DFT results

When RuCu7H6 [#225] (spin-orbit: if heavy) is calculated with DFT (r2SCAN), the α²F-weighted log-average phonon energy from r2SCAN, including any correction for SOC is 29.4 meV, the clean-limit London penetration depth (r2SCAN, with any spin-orbit correction) is 62 nm, the r2SCAN superconducting coherence length in the clean limit, including any spin-orbit correction is 65 nm, the r2SCAN pairing gap variation over the Fermi surface, with spin-orbit correction if any is 90 % and the λ_ep⟨(ħω)²⟩ in r²SCAN, including any correction for spin–orbit coupling is 2303 meV². When Ta2W2O11 [#5] is calculated with r²SCAN+U, the ε(0) is 33.8. When the (0001) CdGa2SiN4 surface [#148] is calculated with DFT (r2SCAN), the γ_surf is 0.94 J/m². We ran hybrid DFT (HSE06) on BiS2 [#12] and found that its calculated smallest direct band-gap energy E_g,dir is 1.46 eV. When ScSiSe3 [P-31m] is calculated with r²SCAN+rVV10, from the elastic constants, the polycrystalline longitudinal sound velocity is 3.69 km/s, the shear-wave speed in the polycrystal is 2.17 km/s and the elastic Debye temperature is 222 K. We ran fully quasi-harmonic phonons in HSE06 (with r²SCAN's k-mesh correction) on GaSiPN4 [#9] and found that its mean linear thermal expansivity at T = 300 K from fully quasi-harmonic HSE06 phonons is 1.5 ppm/°C. We ran hybrid DFT (HSE06) on chalcopyrite ZnSiAs2 [I-42d] and found that its formation energy from the elements is -0.27 eV/atom. Measurements on it find a formation enthalpy of -92.9 kJ/mol. When Ta4C3 [#12] (spin-orbit: if heavy) is calculated with the Boltzmann equation for a metal (r²SCAN, scaled by Ziman's formula, with PBEsol's spin-orbit correction), the electrical resistivity due to phonon scattering at 77 K in the Ziman approximation, using r2SCAN with any correction for spin-orbit interaction is 3.99 micro-ohm cm.